HSE06 predicts that interstitial O near the interface of amorphous Al2O3 on amorphous InGa3Zn2O8 (0.9 Å into the amorphous InGa3Zn2O8 from interface 2, bonded to 1 Al + 1 In + 1 O at charge +2, bonded to 1 Ga + 1 In + 1 Zn at charge -2) (remark: one site in one model; includes a wider rearrangement of the stack; the defect moves or rebonds away from this site; not converged with the cell's size; its depth differs with its charge; this method missed its lab check) has a transition level above valence band of amorphous InGa3Zn2O8 (0/-2) of 1.58 eV, a transition level below conduction band of amorphous InGa3Zn2O8 (0/-2) of 1.28 eV, a transition level above valence band of amorphous Al2O3 (0/-2) of 1.20 eV and a transition level below conduction band of amorphous Al2O3 (0/-2) of 4.24 eV.